Within DFT (r2SCAN), Li2PtGa2 (R-3m) is found to have a reflectance (450 nm) of 44 %, a reflectance (550 nm) of 62 %, a reflectance (633 nm) of 61 % and a reflectance (650 nm) of 62 %. Within hybrid DFT (HSE06), Sr2H2S (P-3m1) is found to have a calculated band gap of 2.85 eV. Within r2SCAN+rVV10, CsTlHgTe2 (P2/c) is found to have a field gradient Vzz (Cs) of 1.75 ×10²¹ V/m², a field gradient's asymmetry (Cs) of 0.58, a quadrupole coupling size (Cs) of 0.145 MHz, a highest NQR line (Cs) of 0.030 MHz, a field gradient Vzz (Tl) of 19.9 ×10²¹ V/m² and a field gradient's asymmetry (Tl) of 0.34. TaPtCuZn (F-43m) was studied in DFT (r2SCAN), where its mean Bader charge (Ta) equals 1.47 e, its mean Bader charge (Pt) equals -1.56 e, its mean Bader charge (Cu) equals -0.23 e and its mean Bader charge (Zn) equals 0.31 e.